CoSn8 (space group No. 189) by DFT (r2SCAN) => number of 3d electrons per cobalt atom in filled states 8.1, occupied Co 3d band centre relative to EF -1.49 eV, number of 5s electrons per tin atom in filled states 1.6, occupied Sn 5s band centre relative to EF -6.67 eV, number of 5p electrons per tin atom in filled states 2.4, occupied Sn 5p band centre relative to EF -3.39 eV
Y3Zn2In (space group No. 123) by DFT (r2SCAN) => number of 5p electrons per indium atom in filled states 2.4, occupied In 5p band centre relative to EF -2.00 eV
C6H16N2O6P2Pb (space group No. 15) by r²SCAN+rVV10 => number of 2p electrons per oxygen atom in filled states 5.0, O 2p-band center vs. VBM (occupied states) -3.49 eV
C10H9CuN2O8 (space group No. 2) by r²SCAN+rVV10 => number of 2p electrons per nitrogen atom in filled states 3.0, N 2p-band center vs. VBM (occupied states) -6.63 eV, number of 1s electrons per hydrogen atom in filled states 0.4, H 1s-band center vs. VBM (occupied states) -8.55 eV, number of 3d electrons per copper atom in filled states 9.7, Cu 3d-band center vs. VBM (occupied states) -1.44 eV
PtRhSbO6 (space group P-31c) by DFT (r2SCAN) => number of 5d electrons per platinum atom in filled states 7.6, Pt 5d-band center vs. VBM (occupied states) -4.40 eV, number of 4d electrons per rhodium atom in filled states 7.2, Rh 4d-band center vs. VBM (occupied states) -2.36 eV, number of 5s electrons per antimony atom in filled states 0.7, Sb 5s-band center vs. VBM (occupied states) -9.09 eV
Pd4Pt5Ga4 (space group No. 87) by DFT (r2SCAN) => number of 4d electrons per palladium atom in filled states 9.3, occupied Pd 4d band centre relative to EF -2.95 eV, number of 5d electrons per platinum atom in filled states 9.0, occupied Pt 5d band centre relative to EF -3.45 eV, number of 4s electrons per gallium atom in filled states 1.1, occupied Ga 4s band centre relative to EF -7.51 eV
Ta2NbTe6 (space group C2/m) by r²SCAN+rVV10 => number of 5d electrons per tantalum atom in filled states 4.1, occupied Ta 5d band centre relative to EF -2.59 eV, number of 4d electrons per niobium atom in filled states 4.4, occupied Nb 4d band centre relative to EF -2.27 eV, number of 5s electrons per tellurium atom in filled states 1.8, occupied Te 5s band centre relative to EF -11.43 eV
C14H12AgN3O5 (space group No. 2) by r²SCAN+rVV10 => number of 2p electrons per nitrogen atom in filled states 3.0, N 2p-band center vs. VBM (occupied states) -5.43 eV, number of 1s electrons per hydrogen atom in filled states 0.7, H 1s-band center vs. VBM (occupied states) -5.85 eV
Zr4Al2CN (space group No. 164) by DFT (r2SCAN) => number of 2p electrons per nitrogen atom in filled states 4.0, occupied N 2p band centre relative to EF -5.25 eV
Li(NH3)BH4 (space group Pnma) by r²SCAN+rVV10 => number of 2p electrons per boron atom in filled states 2.9, B 2p-band center vs. VBM (occupied states) -0.96 eV, number of 2p electrons per nitrogen atom in filled states 4.4, N 2p-band center vs. VBM (occupied states) -3.21 eV, number of 1s electrons per hydrogen atom in filled states 0.8, H 1s-band center vs. VBM (occupied states) -2.89 eV
LaP5O14 (space group P1) by DFT (r2SCAN) => number of 5d electrons per lanthanum atom in filled states 1.0, La 5d-band center vs. VBM (occupied states) -3.62 eV, number of 4f electrons per lanthanum atom in filled states 0.2, La 4f-band center vs. VBM (occupied states) -2.40 eV, number of 3p electrons per phosphorus atom in filled states 1.2, P 3p-band center vs. VBM (occupied states) -5.95 eV
BaNiMo2O8 (space group R-3) by r²SCAN+U => number of 2p electrons per oxygen atom in filled states 4.8, O 2p-band center vs. VBM (occupied states) -2.36 eV
YVF5 (space group No. 15) by r²SCAN+U => number of 4d electrons per yttrium atom in filled states 0.9, Y 4d-band center vs. VBM (occupied states) -7.03 eV, number of 3d electrons per vanadium atom in filled states 3.4, V 3d-band center vs. VBM (occupied states) -0.78 eV, number of 2p electrons per fluorine atom in filled states 5.6, F 2p-band center vs. VBM (occupied states) -6.43 eV
Sc5Mn (space group No. 12) by DFT (r2SCAN) => number of 3d electrons per scandium atom in filled states 1.9, occupied Sc 3d band centre relative to EF -1.06 eV, number of 3d electrons per manganese atom in filled states 5.5, occupied Mn 3d band centre relative to EF -3.42 eV
Sc8IrAg2 (space group No. 12) by DFT (r2SCAN) => number of 3d electrons per scandium atom in filled states 1.9, occupied Sc 3d band centre relative to EF -1.41 eV, number of 5d electrons per iridium atom in filled states 8.1, occupied Ir 5d band centre relative to EF -3.21 eV, number of 4d electrons per silver atom in filled states 9.7, occupied Ag 4d band centre relative to EF -5.51 eV
CsLiF2 (space group No. 15) by DFT (r2SCAN) => number of 5p electrons per cesium atom in filled states 5.9, Cs 5p-band center vs. VBM (occupied states) -4.90 eV, number of 2p electrons per fluorine atom in filled states 5.9, F 2p-band center vs. VBM (occupied states) -0.60 eV